Q: What does DFT-PBE give for SrCaCd2 (Fm-3m)?
A: The electronic density of states near the Fermi level (within about 0.4 eV) is 0.734 states/eV per atom, the Voigt–Reuss–Hill shear modulus is 15.76 GPa, the Hill Young's modulus E_H is 39.77 GPa, the largest normal-mode wavenumber at the simulation cell's Brillouin-zone center is 142.1 1/cm, the direction-averaged Drude plasma frequency is 5.041 eV and the bulk resistivity × MFP, directional mean is 13.23 10⁻¹⁶ Ω m².

Q: What does revPBE give for aluminum replacing silicon (site 1 of 4) in tetragonal Ca3LaSi8 (P-4m2) (doped with 12.5% aluminum)?
A: The electronic density of states near the Fermi level (within about 0.4 eV) is 0.298 states/eV per atom.

Q: What does optB86b-vdW give for the neutral titanium vacancy (site 2 of 2) in hexagonal Ti4ZnSiC2 (P-6m2) (simulation box of 32 atoms)?
A: The electronic density of states near the Fermi level (within about 0.4 eV) is 0.516 states/eV per atom.

Task: estimate the DFT-PBEsol result for tetragonal V2MnFe (P4/mmm).
Answer: electronic density of states near the Fermi level (within about 0.4 eV) 0.899 states/eV per atom, spin polarization ratio near the Fermi energy 29.15 % and maximum site-projected spin moment 0.674 μ_B

Q: What does DFT-r2SCAN give for the neutral boron vacancy (site 1 of 2) in trigonal GaBSb2 (P3m1) (simulation box of 32 atoms)?
A: The electronic density of states near the Fermi level (within about 0.4 eV) is 0.129 states/eV per atom.

Q: What does DFT-r2SCAN give for boron replacing nitrogen (next to 6 Ti) in trigonal Ti2ZrCN2 (P3m1) (doped with 25% boron)?
A: The electronic density of states near the Fermi level (within about 0.4 eV) is 0.304 states/eV per atom.

Q: What does DFT-r2SCAN give for cubic ordered LaMg0.75Zn0.25 (Im-3m)?
A: The electronic density of states near the Fermi level (within about 0.4 eV) is 0.956 states/eV per atom, the Voigt–Reuss–Hill shear modulus is 22.23 GPa, the Hill Young's modulus E_H is 55.49 GPa, the largest normal-mode wavenumber at the simulation cell's Brillouin-zone center is 211.0 1/cm, the energy of mixing ΔE_mix (reference states: LaZn and LaMg, both in space group Pm-3m) is 23.96 meV atom⁻¹ and the Hill-averaged Poisson ratio is 0.248.

Q: What does vdW-DF2 give for MoReS2Te2 (Imm2)?
A: The electronic density of states near the Fermi level (within about 0.4 eV) is 0.403 states/eV per atom.

Task: estimate the DFT-PBE result for monoclinic SnSi4C3Ge2 (Cm).
Answer: electronic density of states near the Fermi level (within about 0.4 eV) 0.190 states/eV per atom

Task: estimate the DFT-PBEsol result for Al substituting for Zn (next to 3 Au) in Mg2AuAgZn2 (P-6m2) (1 in 12).
Answer: electronic density of states near the Fermi level (within about 0.4 eV) 0.263 states/eV per atom

Task: estimate the DFT-PBE result for Fe substituting for Ni (site 5 of 5) in Pt3Ni5Si8 (Pm) (1 in 10).
Answer: electronic density of states near the Fermi level (within about 0.4 eV) 0.294 states/eV per atom

Q: What does DFT-r2SCAN give for a neutral Ga vacancy (next to 1 As and 3 Sb) in In2Ga2AsSb3 (R3m) (32-atom cell)?
A: The electronic density of states near the Fermi level (within about 0.4 eV) is 0.250 states/eV per atom.

Q: What does DFT-PBE give for Bi substituting for Hf in Hf2CN (P-3m1) (1 in 18)?
A: The electronic density of states near the Fermi level (within about 0.4 eV) is 0.288 states/eV per atom.

Q: What does SCAN give for Li2RhGa (F-43m)?
A: The electronic density of states near the Fermi level (within about 0.4 eV) is 0.310 states/eV per atom.

Task: estimate the r2SCAN+rVV10 result for bromine replacing tellurium (site 7 of 8) in monoclinic ordered Mo0.25W0.75Te2 (Pm) (doped with 6.25% bromine).
Answer: electronic density of states near the Fermi level (within about 0.4 eV) 0.247 states/eV per atom

Task: estimate the DFT (LDA) result for tetragonal FeNiTlS2 (I-4m2) (remark: not the ground state).
Answer: electronic density of states near the Fermi level (within about 0.4 eV) 0.688 states/eV per atom, spin polarization ratio near the Fermi energy 21.74 % and maximum site-projected spin moment 1.624 μ_B